Calculated properties

- adsorbed H₂S on bare Mo(110), intact molecule, surface coverage 0.89 nm^-2: RPBE (remark: at best metastable, as a reacted form is lower in r2SCAN+rVV10) shortest S_ads–Mo_surf bond distance 2.48 Å